Calculated properties

[DFT (r2SCAN)] Cu in Fm-3m, Al-F pair (Al on Cu's site and F on Cu's site), 108-site supercell (remark: not checked against measurements; only an order of magnitude, with no vibrational entropy): log10 of the equilibrium pairing constant (the pairs' concentration over the product of the lone atoms', all per host atom, in dilute solution at 100 °C) = 5.8, log10 of the equilibrium pairing constant (the pairs' concentration over the product of the lone atoms', all per host atom, in dilute solution at 400 °C) = 3.1